Crystal; System; Theory; Remark; Result
otherwise Cl-saturated Si(001)(2×1); reaction GaCl3(g) → GaCl2* + Cl* (dissociative adsorption) at the two atoms of one dimer (bare Si and bare Si), 2.36 nm² cell; transition-state theory on rev-vdW-DF2//r2SCAN+rVV10; "r2SCAN+rVV10 missed its lab check on barriers; the saddle may be that of another motion"; log10 of the rate constant of crossing the barrier in s⁻¹ (from the adsorbed state, 1000 °C) 11.3
amorphous SiO₂ with an OH coverage of 4.1 nm⁻²; "etch step (*O)2SiF2 + HF(g) + HF(g) → (*O)SiF3 + *OH + HF(g) (HF breaking the Si-O back bond, with a second HF as the proton's relay; once the site has reacted with 1 HF), at a site where one Si atom starts bonded to F at 1.57, F at 1.57, O at 1.61, O at 1.61 Å, 1.45 nm² cell"; transition-state theory on ωB97M-V//r2SCAN+rVV10 with a CCSD(T) cluster correction; "r2SCAN+rVV10 missed its lab check on barriers; one patch of a glass that a learned potential made; one site of one small amorphous model; the surface is metastable, as it has a lower form"; "log10 of the rate constant of crossing the barrier in s⁻¹ (from the adsorbed state, 25 °C) -12.3; log10 of the rate constant of crossing the barrier in s⁻¹ (from the adsorbed state, 250 °C) -2.1; log10 of the rate constant of crossing the barrier in s⁻¹ (from the adsorbed state, 600 °C) 3.3"
Si₀.₅Ge₀.₅(100)(2×1) with one H per dimer atom; "etch step (*Ge)GeF3 + HF(g) + H2O(g) → *GeH + GeF4(g) + H2O(g) (HF breaking the last Ge-Ge back bond, with H2O as the proton's relay; once the site has reacted with 2 HF), 1.22 nm² cell"; transition-state theory on ωB97M-V//r2SCAN+rVV10; "r2SCAN+rVV10 missed its lab check on barriers; one random arrangement of the alloy"; "log10 of the rate constant of crossing the barrier in s⁻¹ (from the adsorbed state, 25 °C) -28.3; log10 of the rate constant of crossing the barrier in s⁻¹ (from the adsorbed state, 250 °C) -11.4; log10 of the rate constant of crossing the barrier in s⁻¹ (from the adsorbed state, 600 °C) -2.4"
H-covered AlN(0001); reaction GaH(g) + H* → GaH2* (insertion in a surface bond) at a surface Al atom, H on three top atoms in four, 1.00 nm² cell; transition-state theory on rev-vdW-DF2//r2SCAN+rVV10; not checked against measurements; "log10 of the rate constant of crossing the barrier in s⁻¹ (from the adsorbed state, 1100 °C) 8.7; log10 of the rate constant of crossing the barrier in s⁻¹ (from the adsorbed state, 1350 °C) 9.4; log10 of the rate constant of crossing the barrier in s⁻¹ (from the adsorbed state, 1600 °C) 10.0"
amorphous HfOF2; ligand transfer F* + Hhfac → hfac* + HF, which hands hfac to a top Hf atom (originally bonded to 6 F), 1.39 nm² cell; transition-state theory on HSE06-D3(BJ)//r2SCAN+rVV10; "r2SCAN+rVV10 missed its lab check on barriers; a higher saddle may lie on the way; one site of one small amorphous model; the barrier may be largely the molecule's release from another site; the products lie above the transition state"; "log10 of the rate constant of crossing the barrier in s⁻¹ (from the adsorbed state, 150 °C) -4.1; log10 of the rate constant of crossing the barrier in s⁻¹ (from the adsorbed state, 250 °C) -1.0; log10 of the rate constant of crossing the barrier in s⁻¹ (from the adsorbed state, 350 °C) 1.2"
W(110) with a terrace Cl density of 3.5 per nm²; etch step *WCl4 + *Cl → WCl5(g) (the W is an adatom, and takes Cl from the terrace), 1.13 nm² cell; transition-state theory on RPBE//r2SCAN+rVV10; "not checked against measurements; the products lie above the transition state"; "log10 of the rate constant of crossing the barrier in s⁻¹ (from the start of the path, 25 °C) -2.1; log10 of the rate constant of crossing the barrier in s⁻¹ (from the start of the path, 250 °C) 4.2; log10 of the rate constant of crossing the barrier in s⁻¹ (from the start of the path, 600 °C) 7.5"
otherwise Cl-saturated Ge(001)(2×1); reaction AsH3(g) → AsH2* + H* (dissociative adsorption) at the two atoms of one dimer (bare Ge and bare Ge), 2.56 nm² cell; transition-state theory on HSE06-D3(BJ)//r2SCAN+rVV10; r2SCAN+rVV10 missed its lab check on barriers; "log10 of the rate constant of crossing the barrier in s⁻¹ (from the adsorbed state, 300 °C) 5.1; log10 of the rate constant of crossing the barrier in s⁻¹ (from the adsorbed state, 400 °C) 6.2; log10 of the rate constant of crossing the barrier in s⁻¹ (from the adsorbed state, 500 °C) 7.1"
otherwise clean Si(001)-2×1, with one Sb atom as the first atom's partner in its dimer; reaction H* + H* → H2(g) (recombinative desorption) at neighbouring atoms of two dimers in one row (Si-H and Si-H), 2.36 nm² cell; transition-state theory on HSE06-D3(BJ)//r2SCAN+rVV10; "r2SCAN+rVV10 missed its lab check on barriers; a bare dimer is flat rather than buckled in some state"; "log10 of the rate constant of crossing the barrier in s⁻¹ (400 °C) -2.5; log10 of the rate constant of crossing the barrier in s⁻¹ (600 °C) 1.3; log10 of the rate constant of crossing the barrier in s⁻¹ (800 °C) 3.7; log10 of the rate constant of crossing the barrier in s⁻¹ (1000 °C) 5.4"
bare Si(001)-(2×1) surface, biaxial strain +1.5%; reaction Al (adatom) + Si (top layer) → Al (top layer) + Si (adatom) (an adatom's exchange into the top layer), 2.44 nm² cell; transition-state theory on rev-vdW-DF2//r2SCAN+rVV10; "not checked against measurements; a bare dimer is flat rather than buckled in some state; a higher saddle may lie on the way; its electronic state is in doubt; on this stretched face a flat dimer may be lower"; "log10 of the rate constant of crossing the barrier in s⁻¹ (400 °C) 4.5; log10 of the rate constant of crossing the barrier in s⁻¹ (600 °C) 6.4; log10 of the rate constant of crossing the barrier in s⁻¹ (800 °C) 7.6; log10 of the rate constant of crossing the barrier in s⁻¹ (1000 °C) 8.4"
Mo(110) with 3.6 F per nm² on its terrace; etch step *MoO2F + *F → MoO2F2(g) (the Mo is an adatom, and takes F from the terrace), 1.12 nm² cell; transition-state theory on RPBE//r2SCAN+rVV10; "not checked against measurements; the products lie above the transition state"; "log10 of the rate constant of crossing the barrier in s⁻¹ (from the start of the path, 25 °C) 4.5; log10 of the rate constant of crossing the barrier in s⁻¹ (from the start of the path, 250 °C) 8.1; log10 of the rate constant of crossing the barrier in s⁻¹ (from the start of the path, 600 °C) 10.0"
β-Si₃N₄(10-10) with NH₂ and NH coverages of 4.5 and 4.5 nm⁻²; etch step (*N)3Si(NH2) + HF(g) + HF(g) → (*N)2SiF(NH2) + *NH + HF(g) (HF breaking the Si-N back bond, with a second HF as the proton's relay), 1.32 nm² cell; transition-state theory on HSE06-D3(BJ)//r2SCAN+rVV10 with a CCSD(T) cluster correction; "r2SCAN+rVV10 missed its lab check on barriers; a higher saddle may lie on the way; a lower adsorbed state, with the proton already passed, may exist; a lower path may exist; a proton is already shared or passed in the adsorbed state; the saddle covers only a later part of the step"; "log10 of the rate constant of crossing the barrier in s⁻¹ (from the adsorbed state, 25 °C) -22.1; log10 of the rate constant of crossing the barrier in s⁻¹ (from the adsorbed state, 250 °C) -7.0; log10 of the rate constant of crossing the barrier in s⁻¹ (from the adsorbed state, 600 °C) 1.2"
LaF3(0001); ligand transfer F* + SiBr4 → Br* + SiFBr3, which hands Br to a top La atom (originally bonded to 9 F), 1.33 nm² cell; transition-state theory on HSE06-D3(BJ)//r2SCAN+rVV10; r2SCAN+rVV10 missed its lab check on barriers; "log10 of the rate constant of crossing the barrier in s⁻¹ (from the adsorbed state, 150 °C) 9.2; log10 of the rate constant of crossing the barrier in s⁻¹ (from the adsorbed state, 250 °C) 9.8; log10 of the rate constant of crossing the barrier in s⁻¹ (from the adsorbed state, 350 °C) 10.3"
clean Si(001)-2×1, with one P atom just under the site; reaction PH3(g) → PH2* + H* (dissociative adsorption) at the two atoms of one dimer (bare Si and bare Si), 2.36 nm² cell; transition-state theory on RPBE//r2SCAN+rVV10; "r2SCAN+rVV10 missed its lab check on barriers; the adsorbed state is at another site"; "log10 of the rate constant of crossing the barrier in s⁻¹ (from the adsorbed state, 400 °C) 7.4; log10 of the rate constant of crossing the barrier in s⁻¹ (from the adsorbed state, 600 °C) 8.5; log10 of the rate constant of crossing the barrier in s⁻¹ (from the adsorbed state, 800 °C) 9.1; log10 of the rate constant of crossing the barrier in s⁻¹ (from the adsorbed state, 1000 °C) 9.6"
H-covered, 2×1-reconstructed Si₀.₇₅Ge₀.₂₅(001) surface; reaction H* + H* → H2(g) (recombinative desorption) at neighbouring atoms of two dimers in one row (Si-H and Si-H), 2.41 nm² cell; transition-state theory on rev-vdW-DF2//r2SCAN+rVV10; "r2SCAN+rVV10 missed its lab check on barriers; one random arrangement of the alloy"; "log10 of the rate constant of crossing the barrier in s⁻¹ (400 °C) -1.2; log10 of the rate constant of crossing the barrier in s⁻¹ (600 °C) 2.3; log10 of the rate constant of crossing the barrier in s⁻¹ (800 °C) 4.6; log10 of the rate constant of crossing the barrier in s⁻¹ (1000 °C) 6.1"
adsorbate-free InN(10-10); "reaction B(C2H5)3(g) → B(C2H5)2* + C2H5* (dissociative adsorption; B(C2H5)2 goes to the N atom and C2H5 to the In atom) at two bonded surface atoms (bare In and bare N), 1.61 nm² cell"; transition-state theory on HSE06-D3(BJ)//r2SCAN+rVV10; r2SCAN+rVV10 missed its lab check on barriers; "log10 of the rate constant of crossing the barrier in s⁻¹ (from the adsorbed state, 400 °C) 10.5; log10 of the rate constant of crossing the barrier in s⁻¹ (from the adsorbed state, 550 °C) 10.9; log10 of the rate constant of crossing the barrier in s⁻¹ (from the adsorbed state, 700 °C) 11.2"
otherwise clean GaAs(001)-β2(2×4) surface; reaction Cl* + H* → HCl(g) (recombinative desorption) at a threefold atom at the trench's edge and the dimer atom that it bears (Ga-Cl and As-H), 2.55 nm² cell; transition-state theory on HSE06-D3(BJ)//r2SCAN+rVV10; "r2SCAN+rVV10 missed its lab check on barriers; the products lie above the transition state"; "log10 of the rate constant of crossing the barrier in s⁻¹ (400 °C) 3.6; log10 of the rate constant of crossing the barrier in s⁻¹ (550 °C) 5.3; log10 of the rate constant of crossing the barrier in s⁻¹ (700 °C) 6.5"
H-covered GaN(0001); reaction H* + H* → H2(g) (recombinative desorption) at two neighbouring top atoms (In-H and Ga-H), H on three top atoms in four, 1.05 nm² cell; transition-state theory on rev-vdW-DF2//r2SCAN+rVV10; "r2SCAN+rVV10 missed its lab check on barriers; the products lie above the transition state"; "log10 of the rate constant of crossing the barrier in s⁻¹ (700 °C) 6.5; log10 of the rate constant of crossing the barrier in s⁻¹ (900 °C) 7.6; log10 of the rate constant of crossing the barrier in s⁻¹ (1100 °C) 8.4"
hydroxylated monoclinic-phase HfO₂ (-111), OH site density 2.3 per nm² terminal plus 2.3 per nm² bridging; reaction O-H* + Si(OEt)4 → O-Si(OEt)3* + EtOH (first ligand exchange), 1.31 nm² cell; transition-state theory on HSE06-D3(BJ)//r2SCAN+rVV10; "r2SCAN+rVV10 missed its lab check on barriers; the products lie above the transition state"; "log10 of the rate constant of crossing the barrier in s⁻¹ (from the adsorbed state, 100 °C) 5.0; log10 of the rate constant of crossing the barrier in s⁻¹ (from the adsorbed state, 200 °C) 6.6; log10 of the rate constant of crossing the barrier in s⁻¹ (from the adsorbed state, 300 °C) 7.7; log10 of the rate constant of crossing the barrier in s⁻¹ (from the adsorbed state, 400 °C) 8.4"
otherwise H-saturated Si(001)(2×1); reaction Cl* + H* → HCl(g) (recombinative desorption) at neighbouring atoms of two dimers in one row (Si-Cl and Sn-H), 2.36 nm² cell; transition-state theory on RPBE//r2SCAN+rVV10; "r2SCAN+rVV10 missed its lab check on barriers; the products lie above the transition state; the saddle may be that of another motion"; "log10 of the rate constant of crossing the barrier in s⁻¹ (400 °C) 0.0; log10 of the rate constant of crossing the barrier in s⁻¹ (600 °C) 3.3; log10 of the rate constant of crossing the barrier in s⁻¹ (800 °C) 5.4; log10 of the rate constant of crossing the barrier in s⁻¹ (1000 °C) 6.9"
Ru(0001) surface, no adsorbates or surface termination groups; reaction N2H4 → NH2* + NH2* (dissociative adsorption), 1.01 nm² cell; transition-state theory on r2SCAN+rVV10; this method missed its lab check on barriers; "log10 of the rate constant of crossing the barrier in s⁻¹ (from the adsorbed state, 100 °C) 8.5; log10 of the rate constant of crossing the barrier in s⁻¹ (from the adsorbed state, 200 °C) 9.5; log10 of the rate constant of crossing the barrier in s⁻¹ (from the adsorbed state, 300 °C) 10.1; log10 of the rate constant of crossing the barrier in s⁻¹ (from the adsorbed state, 400 °C) 10.5"
otherwise clean GaN(10-10); reaction CH3* + H* → CH4(g) (recombinative desorption) at two bonded surface atoms (Ga-CH3 and N-H), 1.32 nm² cell; transition-state theory on r2SCAN+rVV10; this method missed its lab check on barriers; "log10 of the rate constant of crossing the barrier in s⁻¹ (700 °C) 1.0; log10 of the rate constant of crossing the barrier in s⁻¹ (900 °C) 3.0; log10 of the rate constant of crossing the barrier in s⁻¹ (1100 °C) 4.5"
Rh(111) with a terrace F density of 4.0 per nm²; etch step *RhF3 + *F → RhF4(g) (the Rh is an adatom, and takes F from the terrace), 0.99 nm² cell; transition-state theory on RPBE//r2SCAN+rVV10; "not checked against measurements; a higher saddle may lie on the way; its electronic state is in doubt; r2SCAN+rVV10's magnetism here may be an artefact; the products lie above the transition state"; "log10 of the rate constant of crossing the barrier in s⁻¹ (25 °C) 5.6; log10 of the rate constant of crossing the barrier in s⁻¹ (250 °C) 8.7; log10 of the rate constant of crossing the barrier in s⁻¹ (600 °C) 10.3"
hydroxylated monoclinic ZrO₂(001) with 7.5×10¹⁴ cm⁻² bridging OH groups; reaction O-H* + AlEt3 → O-AlEt2* + C2H6 (first ligand exchange), 1.07 nm² cell; transition-state theory on rev-vdW-DF2//r2SCAN+rVV10; r2SCAN+rVV10 missed its lab check on barriers; "log10 of the rate constant of crossing the barrier in s⁻¹ (from the adsorbed state, 100 °C) 10.7; log10 of the rate constant of crossing the barrier in s⁻¹ (from the adsorbed state, 200 °C) 11.1; log10 of the rate constant of crossing the barrier in s⁻¹ (from the adsorbed state, 300 °C) 11.3; log10 of the rate constant of crossing the barrier in s⁻¹ (from the adsorbed state, 400 °C) 11.5"
amorphous InGaZnO₄ with 6.9 OH/nm²; "reaction O-AlMe(OiPr)* + H2O → O-Al(OH)(OiPr)* + CH4 (co-reactant's ligand exchange; following O-H* + AlMe2(OiPr) → O-AlMe(OiPr)* + CH4; the grafted Al is bonded to two O of the surface), 1.16 nm² cell"; transition-state theory on ωB97M-V//r2SCAN+rVV10; "r2SCAN+rVV10 missed its lab check on barriers; one patch of a glass that a learned potential made"; log10 of the rate constant of crossing the barrier in s⁻¹ (from the adsorbed state, 400 °C) 2.5
clean Ge(001)-2×1; "reaction B (second layer) + Ge (top layer) → B (top layer) + Ge (second layer) (direct exchange between the top two layers; the two bonded atoms swap places directly, with no adatom or vacancy to help), 2.56 nm² cell"; transition-state theory on r2SCAN+rVV10; "not checked against measurements; a bare dimer is flat rather than buckled in some state"; "log10 of the rate constant of crossing the barrier in s⁻¹ (300 °C) -4.9; log10 of the rate constant of crossing the barrier in s⁻¹ (400 °C) -2.1; log10 of the rate constant of crossing the barrier in s⁻¹ (500 °C) -0.1"
otherwise clean mixed-dimer InP(001)-(2×4) surface; reaction H* + H* → H2(g) (recombinative desorption) at the two atoms of one dimer (In-H and P-H), 2.77 nm² cell; transition-state theory on r2SCAN+rVV10; this method missed its lab check on barriers; "log10 of the rate constant of crossing the barrier in s⁻¹ (400 °C) 3.6; log10 of the rate constant of crossing the barrier in s⁻¹ (550 °C) 5.4; log10 of the rate constant of crossing the barrier in s⁻¹ (700 °C) 6.6"
otherwise hydrogen-terminated silicon (001)-(2×1) with one carbon atom in the nearest equivalent top site not bonded to the reaction site; reaction SiHCl3(g) → SiHCl2* + Cl* (dissociative adsorption) at the two atoms of one dimer (bare Si and bare Si), 2.36 nm² cell; transition-state theory on HSE06-D3(BJ)//r2SCAN+rVV10 with a ωB97M-V cluster correction; r2SCAN+rVV10 missed its lab check on barriers; "log10 of the rate constant of crossing the barrier in s⁻¹ (from the adsorbed state, 800 °C) 10.5; log10 of the rate constant of crossing the barrier in s⁻¹ (from the adsorbed state, 1000 °C) 10.7"
otherwise hydrogen-terminated silicon (001)-(2×1) with one gallium atom in the nearest equivalent top site not bonded to the reaction site; reaction Si2H6(g) → SiH3* + SiH3* (dissociative adsorption) at the two atoms of one dimer (bare Si and bare Si), no H on Ga, 2.36 nm² cell; transition-state theory on rev-vdW-DF2//r2SCAN+rVV10; r2SCAN+rVV10 missed its lab check on barriers; "log10 of the rate constant of crossing the barrier in s⁻¹ (from the adsorbed state, 800 °C) 9.5; log10 of the rate constant of crossing the barrier in s⁻¹ (from the adsorbed state, 1000 °C) 10.0"
Re(0001) with a terrace Cl density of 3.8 per nm²; etch step *ReCl3 + *Cl → ReCl4(g) (the Re is an adatom, and takes Cl from the terrace), 1.05 nm² cell; transition-state theory on rev-vdW-DF2//r2SCAN+rVV10; "not checked against measurements; a higher saddle may lie on the way; a structure isn't fully relaxed; the path was followed in a higher electronic state; the products lie above the transition state"; "log10 of the rate constant of crossing the barrier in s⁻¹ (25 °C) 0.8; log10 of the rate constant of crossing the barrier in s⁻¹ (250 °C) 6.0; log10 of the rate constant of crossing the barrier in s⁻¹ (600 °C) 8.8"
hydroxylated α-Al2O3(0001), with 15.3 bridging OH per nm²; "reaction O-H* + O-SiHCl2* → (O)2SiHCl* + HCl (later ligand exchange; following O-H* + SiHCl3 → O-SiHCl2* + HCl; the grafted Si is bonded to one O of the surface), 1.37 nm² cell"; transition-state theory on ωB97M-V//r2SCAN+rVV10; "r2SCAN+rVV10 missed its lab check on barriers; the products lie above the transition state"; "log10 of the rate constant of crossing the barrier in s⁻¹ (100 °C) 6.2; log10 of the rate constant of crossing the barrier in s⁻¹ (200 °C) 7.5; log10 of the rate constant of crossing the barrier in s⁻¹ (300 °C) 8.3; log10 of the rate constant of crossing the barrier in s⁻¹ (400 °C) 8.9"